Computed values

Compound	Symmetry	Case	Theory	Remark	Result
Li interstitial in a-TiSi2O6	-	net charge +1, Fermi energy at midgap, cell average over ground-state sites	DFT (r2SCAN)	not checked against measurements; a learned potential made the glass	E_sol vs. bulk Li -3.23 eV; solution energy referenced to the isolated Li atom -4.81 eV
trigonal Ni2Al3	P-3m1	interstitial bromine atom (Br_i), most stable, Br-for-Ni kick-out, Br surrounded by 7 Al, host Ni relaxed off lattice sites, μ_Br from HBr with loss of H2	DFT (r2SCAN)	not checked against measurements; the lowest interstitial has a host atom off its site, which may take a high barrier to reach	E_sol (no ZPE) 3.92 eV; dissolution energy including zero-point vibrational energy 3.92 eV